{"formula": "CsSiI3", "sg": "R3m", "xc": "r2SCAN+rVV10", "formation energy [eV/atom]": -0.81}